DFT results

Co6GeNi [P-6m2], biaxially strained by -0.75% in the (0001) plane by SevenNet-l3i5 (machine-learned potential) => energy relative to the unstrained structure 1.368 meV atom⁻¹, average in-plane stress (tensile positive) -2.635 GPa
Al3Ga2InSb6 [R3] by PET-MAD-S 1.6+D3(BJ) (machine-learned potential) => elastic constant C44 21.99 GPa, polycrystalline Poisson's ratio ν (Hill average) 0.274, H_V (empirical estimate) 4.050 GPa, isotropic aggregate V_P 4.165 km s⁻¹, isotropic aggregate V_S 2.322 km s⁻¹, Debye temperature from elastic constants 248.7 K
AuBi3O6 [P2/m] by LDA (remark: doubtful: it includes the strain energy of another functional's geometry) => E_f -1.2 eV/atom
Ni3Sn [I4/mmm] by r²SCAN+rVV10 => E_f -0.1 eV/atom; vs observed: Ni3Sn (LT, P63/mmc): formation enthalpy -99.6 kJ/mol (298 K, nominal composition Ni0.74Sn0.26, tin solution calorimetry)
HgPbSSe [P2/m] by MS0 => N(E) within ~0.2 eV of E_F 0.230 states/eV per atom
Cd5HgSe3Te3 [Pm] by r2SCAN => electron band mass 0.05 m_0
MnO8Zr3 [R-3m], cell parameters taken from MnRh3O8 by rev-vdW-DF2 => magnetization M 0.2 μB/atom
NaO6ScTi2 [R3] by TASK (remark: doubtful) => electron band mass 1.57 m_0